Calculated properties

V_O + Se near the interface of a-SiO2 on a-InGaZnO4, at a depth of 1.3 Å in amorphous InGaZnO4 from interface 1 | HSE06 (remark: one site in one model) | total spin magnetisation in charge state +2: 0.00 μ_B | nearest-neighbour distance of the Se atom (Se–O), q = +2: 1.873 Å | q_IAO(Se), charge state +2: 0.19 e
C dangling bond (backed by three C, a C on a Si site of the top layer) with added S near the interface of SiO2 on the polar faces of 4H-SiC (model 4), 1.1 Å inside 4H-SiC from interface 1, SiO2/4H-SiC on the (0001) Si face | HSE06 (remark: one site in one model; its depth differs with its charge) | total spin magnetisation in charge state +1: 2 μ_B | nearest-neighbour distance of the S atom (S–C), q = +1: 1.761 Å | q_IAO(S), charge state +1: 0.61 e | largest atomic Hirshfeld spin population, on S, charge state +1: 1.37 μ_B